Computed values

crystal  space group  method  remark  result
Ni4MgIn5Sn2  P-42m  LDA  -  average DOS within approximately ±0.4 eV of the Fermi level 0.427 states/eV per atom; energy of mixing ΔE_mix (reference states: Ni4Mg3In5 and Ni4In5Sn3, both in space group P-43m) -3.930 meV/atom
Ru4Cu3NiP4  P-43m  WC  doubtful  average DOS within approximately ±0.4 eV of the Fermi level 0.413 states/eV per atom
Ca2Pt3Zn  R-3m  HSE06  -  average DOS within approximately ±0.4 eV of the Fermi level 0.285 states/eV per atom
TiPt3S6Te2  P3m1  PBEsol  -  average DOS within approximately ±0.4 eV of the Fermi level 0.687 states/eV per atom; maximum local spin moment 0.000 μB